## ScNi2B2C [I4/mmm], (100) surface, 5.0 Å film
DFT-LDA results
remark: doubtful: it includes the strain energy of another functional's geometry
surface energy σ: 2.82 J/m^2

## SnZn2Sb2 [I4cm, No. 108], (1 0 0)-oriented surface, 4.2 Å thick
GGA-PBEsol results
surface energy σ: 0.45 J/m^2

## PdAg2 [Pnma, No. 62], (0 0 1)-oriented surface, 9.1 Å thick
EAM (force field) results
surface energy σ: 1.15 J/m^2

## Mg4IrRhGe2 [P-6m2], (11-20) surface, 8.5 Å film
PET-OMat-S (machine-learned potential) results
surface energy σ: 1.07 J/m^2

## PbSnSSe [Cm, No. 8], (0 1 0)-oriented surface, 12.6 Å thick
r²SCAN+SOC results
remark: doubtful: it includes the strain energy of another functional's geometry
surface energy σ: 0.12 J/m^2

## Cu2ZnSiS3Te [Cm, No. 8], (0 1 0)-oriented surface, 7.5 Å thick
PET-OMAD-S+D3(BJ) (machine-learned potential) results
surface energy σ: 0.84 J/m^2

## TaNi4Ga [C2/m, No. 12], (0 1 0)-oriented surface, 7.8 Å thick
PET-OMat-S (machine-learned potential) results
surface energy σ: 2.16 J/m^2

## β-Nb2C [P-31m], (11-20) surface, 10.8 Å film
PET-MAD-S 1.6 (machine-learned potential) results
surface energy σ: 3.18 J/m^2

## Mg4IrPtAl2 [P-6m2, No. 187], (11-20)-oriented surface, 10.8 Å thick
PET-OMat-S (machine-learned potential) results
surface energy σ: 1.19 J/m^2

## Sr2AlGeP [P21/m], (010) surface, 12.7 Å film
DFT-LDA results
remark: doubtful: it includes the strain energy of another functional's geometry
surface energy σ: 1.00 J/m^2

## TiW2NbO8 [Cmmm, No. 65], (1 0 0)-oriented surface, 10.1 Å thick
GGA-PBEsol results
surface energy σ: 1.25 J/m^2

## Ba2NiF6 [P-3m1, No. 164], (0001)-oriented surface, 9.0 Å thick
SOGGA results
remark: doubtful: it includes the strain energy of another functional's geometry
surface energy σ: 0.40 J/m^2

## Cu5Ge [Cmmm, No. 65], (1 0 0)-oriented surface, 7.3 Å thick
PET-MAD-S 1.6 (machine-learned potential) results
surface energy σ: 1.49 J/m^2

## Ru2CoNi2Al5 [P4mm, No. 99], (1 1 0)-oriented surface, 6.2 Å thick
DFT-LDA results
remark: doubtful: it includes the strain energy of another functional's geometry
surface energy σ: 2.46 J/m^2

## YMn2Ga4 [I4/mmm], (101) surface, 12.1 Å film
GGA-PBEsol results
surface energy σ: 1.35 J/m^2

## HfNbPd [P4/nmm, No. 129], (1 0 0)-oriented surface, 6.8 Å thick
r²SCAN results
surface energy σ: 2.31 J/m^2

## cadmium(II) oxide [Pm-3n, No. 223], (1 1 1)-oriented surface, 7.2 Å thick
N12 results
surface energy σ: 0.54 J/m^2
expt.: CdO (Fm-3m): mean surface energy 0.5 J/m² (rough surface enthalpy from heat of dissolution of powder, heat of solution calorimetry)

## CaNi4Sb2 [P42/mnm], (100) surface, 11.3 Å film
r²SCAN results
surface energy σ: 0.91 J/m^2

## ScNiGa2 [Cmcm, No. 63], (0 1 0)-oriented surface, 4.7 Å thick
GGA-PBEsol results
surface energy σ: 1.54 J/m^2

## Fe2Pd3Ni [C2/m, No. 12], (1 0 0)-oriented surface, 7.9 Å thick
HSE results
remark: doubtful: it includes the strain energy of another functional's geometry
surface energy σ: 1.67 J/m^2

## MgTl2Cl4 [C2/m], (001) surface, 15.1 Å film
MS0 results
remark: doubtful: it includes the strain energy of another functional's geometry
surface energy σ: 0.10 J/m^2

## Ti2ZnO [Cmcm, No. 63], (0 0 1)-oriented surface, 10.3 Å thick
HSE results
remark: doubtful: it includes the strain energy of another functional's geometry
surface energy σ: 1.35 J/m^2

## NaBaHgBi [F-43m, No. 216], (1 1 0)-oriented surface, 14.1 Å thick
mBEEF results
remark: doubtful: it includes the strain energy of another functional's geometry
surface energy σ: 0.34 J/m^2

## CaPd4Ge2 [P42/mnm, No. 136], (0 0 1)-oriented surface, 9.6 Å thick
r²SCAN results
surface energy σ: 1.40 J/m^2